First-principles data

Formula, Space group, Case, Functional, Result
NaCoMnO4, Pmmn, -, PBE+U, net magnetization 0.4 μB per atom
CoAu2CuSn4, P2/m, "uniaxial [001] strain of +1.5%, laterally clamped", r2SCAN, mean NN distance 2.637 Å; minimum first-shell distance around Co 2.625 Å; longest Co bond length in the first coordination shell 2.651 Å